First-principles data

When Ag8Al (space group I4/mmm, No. 139) (-3% biaxial strain in the (110) plane) is calculated with SevenNet-l3i5 (machine-learned potential), the lowest optical phonon at the zone centre (negative if imaginary) is 75.07 cm⁻¹. When Pd5Sn7 (space group I4mm, No. 107) is calculated with PET-OMat-S (machine-learned potential), the energy of formation is -0.42 eV/atom. When LaCu2Au (space group P4/mmm) is calculated with DFT-PBEsol, the volume is 19.4 Å³/atom. When half-Heusler TiIrSb (space group F-43m, No. 216) is calculated with DFT-PBEsol, the static permittivity is 25.9. When ordered GeS0.5Se1.5 (space group Cm, No. 8) (-3.6% biaxial strain in the (001) plane, other dimensions held) is calculated with HSE06+D3(BJ), the theoretical band gap is 1.57 eV. When ordered Mg0.25Zn0.5Cd0.25Te (space group Pm, No. 6) is calculated with hybrid DFT (HSE06), the mean distance from the Mg site to its 4 nearest neighbours is 2.787 Å. When W2MoS5Se (space group Cm) is calculated with r2SCAN+D3(BJ) (remark: without LO-TO splitting), the top optical phonon is 444 cm-1. When beryllium peroxide (space group Pa-3, No. 205) (+2% biaxial strain in the (001) plane, other dimensions held) is calculated with DFT (r2SCAN), the mean distance to the nearest neighbour is 1.582 Å, the shortest distance from Be to its first shell of neighbours is 1.813 Å and the longest distance from Be to its first shell of neighbours is 1.859 Å.